Simulation summary

HfTaPd6 (P63/mmc) by r2SCAN → mean Bader basin volume V_Bader of Hf 12.3 Å3, mean Bader basin volume V_Bader of Ta 13.3 Å3, mean Bader basin volume V_Bader of Pd 16.4 Å3
Rb2LiRhF6 (Fm-3m) by r2SCAN → mean Bader basin volume V_Bader of Rb 21.6 Å3, mean Bader basin volume V_Bader of Li 3.3 Å3, mean Bader basin volume V_Bader of Rh 11.6 Å3, mean Bader basin volume V_Bader of F 13.4 Å3
Sc6Ru5Sn (Immm) by r2SCAN → mean Bader basin volume V_Bader of Sc 10.3 Å3, mean Bader basin volume V_Bader of Ru 23.7 Å3, mean Bader basin volume V_Bader of Sn 25.8 Å3
Y5Te6 (C2/m) by r2SCAN+rVV10 → mean Bader basin volume V_Bader of Y 16.8 Å3, mean Bader basin volume V_Bader of Te 42.7 Å3
Au2P3 (C2/m) by r2SCAN → mean Bader basin volume V_Bader of Au 22.3 Å3, mean Bader basin volume V_Bader of P 17.1 Å3
Sc4AuC2Sb (P-6m2) by r2SCAN → mean Bader basin volume V_Bader of Sc 10.5 Å3, mean Bader basin volume V_Bader of Au 28.5 Å3, mean Bader basin volume V_Bader of C 18.2 Å3, mean Bader basin volume V_Bader of Sb 32.1 Å3
YFeSn2 (P-1) by r2SCAN → mean Bader basin volume V_Bader of Y 17.8 Å3, mean Bader basin volume V_Bader of Fe 17.3 Å3, mean Bader basin volume V_Bader of Sn 29.2 Å3
K2Fe(HPO4)(H2PO4)F2 (P21) by r2SCAN+U → mean Bader basin volume V_Bader of K 19.2 Å3, mean Bader basin volume V_Bader of Fe 7.4 Å3, mean Bader basin volume V_Bader of H 1.3 Å3, mean Bader basin volume V_Bader of P 2.8 Å3, mean Bader basin volume V_Bader of O 16.4 Å3, mean Bader basin volume V_Bader of F 14.7 Å3
Cs3TlBr4 (P2/c) by r2SCAN+rVV10 → mean Bader basin volume V_Bader of Cs 40.4 Å3, mean Bader basin volume V_Bader of Tl 35.6 Å3, mean Bader basin volume V_Bader of Br 46.2 Å3
YPd4Zn2Al (R-3m) by r2SCAN → mean Bader basin volume V_Bader of Y 13.9 Å3, mean Bader basin volume V_Bader of Pd 20.2 Å3, mean Bader basin volume V_Bader of Zn 13.2 Å3, mean Bader basin volume V_Bader of Al 6.7 Å3
Pb2V3O9 (Cc) by r2SCAN+U → mean Bader basin volume V_Bader of Pb 20.8 Å3, mean Bader basin volume V_Bader of V 7.3 Å3, mean Bader basin volume V_Bader of O 14.2 Å3
VPt5Ge (P4/mmm) by r2SCAN → mean Bader basin volume V_Bader of V 9.2 Å3, mean Bader basin volume V_Bader of Pt 17.7 Å3, mean Bader basin volume V_Bader of Ge 11.2 Å3
DyNiGa4 (Cmcm) by r2SCAN → mean Bader basin volume V_Bader of Dy 16.6 Å3, mean Bader basin volume V_Bader of Ni 14.4 Å3, mean Bader basin volume V_Bader of Ga 17.3 Å3
Y3Pd5Ga6 (Pmmn) by r2SCAN → mean Bader basin volume V_Bader of Y 15.3 Å3, mean Bader basin volume V_Bader of Pd 21.4 Å3, mean Bader basin volume V_Bader of Ga 16.3 Å3
Nb12InSb3 (Pmmm) by r2SCAN → mean Bader basin volume V_Bader of Nb 17.1 Å3, mean Bader basin volume V_Bader of In 20.7 Å3, mean Bader basin volume V_Bader of Sb 23.3 Å3
TlPdTeO6 (P-31c) by r2SCAN → mean Bader basin volume V_Bader of Tl 18.2 Å3, mean Bader basin volume V_Bader of Pd 11.5 Å3, mean Bader basin volume V_Bader of Te 9.1 Å3, mean Bader basin volume V_Bader of O 13.2 Å3
LiTaO3 (Cmcm) by r2SCAN → mean Bader basin volume V_Bader of Li 3.5 Å3, mean Bader basin volume V_Bader of Ta 8.9 Å3, mean Bader basin volume V_Bader of O 13.9 Å3
Fr2NaScBr6 (Fm-3m) by r2SCAN+rVV10 → mean Bader basin volume V_Bader of Fr 42.5 Å3, mean Bader basin volume V_Bader of Na 9.1 Å3, mean Bader basin volume V_Bader of Sc 10.3 Å3, mean Bader basin volume V_Bader of Br 38.7 Å3
Gd3AgSiS7 (P6_3) by r2SCAN → mean Bader basin volume V_Bader of Ag 17.1 Å3, mean Bader basin volume V_Bader of Gd 16.8 Å3, mean Bader basin volume V_Bader of Si 5.4 Å3, mean Bader basin volume V_Bader of S 25.7 Å3
Mg4Pt2Au (R-3m) by r2SCAN → mean Bader basin volume V_Bader of Mg 6.1 Å3, mean Bader basin volume V_Bader of Pt 37.5 Å3, mean Bader basin volume V_Bader of Au 25.6 Å3
RbLaTiO4 (P4/nmm) by r2SCAN → mean Bader basin volume V_Bader of Rb 23.7 Å3, mean Bader basin volume V_Bader of La 17.9 Å3, mean Bader basin volume V_Bader of Ti 7.1 Å3, mean Bader basin volume V_Bader of O 13.8 Å3
BaPdAs (P6_3/mmc) by r2SCAN+rVV10 → mean Bader basin volume V_Bader of Ba 26.5 Å3, mean Bader basin volume V_Bader of Pd 24.0 Å3, mean Bader basin volume V_Bader of As 26.9 Å3
C5H11CoNO7S (P2_1) by r2SCAN+rVV10 → mean Bader basin volume V_Bader of N 10.1 Å3, mean Bader basin volume V_Bader of H 3.4 Å3, mean Bader basin volume V_Bader of Co 9.4 Å3, mean Bader basin volume V_Bader of C 6.4 Å3, mean Bader basin volume V_Bader of O 16.6 Å3, mean Bader basin volume V_Bader of S 25.2 Å3
HfFeB4 (Pbam) by r2SCAN → mean Bader basin volume V_Bader of Hf 11.2 Å3, mean Bader basin volume V_Bader of Fe 9.1 Å3, mean Bader basin volume V_Bader of B 7.9 Å3
C10H20O2 (P21) by r2SCAN+rVV10 → mean Bader basin volume V_Bader of C 7.8 Å3, mean Bader basin volume V_Bader of H 6.5 Å3, mean Bader basin volume V_Bader of O 15.2 Å3
K2MnBr6 (P2_1/c) by r2SCAN+U+rVV10 → mean Bader basin volume V_Bader of K 21.6 Å3, mean Bader basin volume V_Bader of Mn 9.7 Å3, mean Bader basin volume V_Bader of Br 35.0 Å3
TlAgAcCl5 (C2/c) by r2SCAN+rVV10 → mean Bader basin volume V_Bader of Tl 31.4 Å3, mean Bader basin volume V_Bader of Ag 22.9 Å3, mean Bader basin volume V_Bader of Ac 24.6 Å3, mean Bader basin volume V_Bader of Cl 33.9 Å3
Zr2TiPd4As4 (Pm) by r2SCAN → mean Bader basin volume V_Bader of Zr 13.9 Å3, mean Bader basin volume V_Bader of Ti 10.9 Å3, mean Bader basin volume V_Bader of Pd 18.3 Å3, mean Bader basin volume V_Bader of As 20.9 Å3
Ti2MoFe5B2 (P4/mbm) by r2SCAN → mean Bader basin volume V_Bader of Ti 9.1 Å3, mean Bader basin volume V_Bader of Mo 13.8 Å3, mean Bader basin volume V_Bader of Fe 11.7 Å3, mean Bader basin volume V_Bader of B 8.2 Å3
Ca5IrAu2 (Pbam) by r2SCAN → mean Bader basin volume V_Bader of Ca 15.7 Å3, mean Bader basin volume V_Bader of Ir 47.4 Å3, mean Bader basin volume V_Bader of Au 44.2 Å3
NiPtCl6 (P-31c) by r2SCAN+U+rVV10 → mean Bader basin volume V_Bader of Ni 10.0 Å3, mean Bader basin volume V_Bader of Pt 14.2 Å3, mean Bader basin volume V_Bader of Cl 25.5 Å3
CsAgCoCl4 (P21/m) by r2SCAN+U+rVV10 → mean Bader basin volume V_Bader of Cs 37.2 Å3, mean Bader basin volume V_Bader of Ag 20.2 Å3, mean Bader basin volume V_Bader of Co 12.1 Å3, mean Bader basin volume V_Bader of Cl 29.9 Å3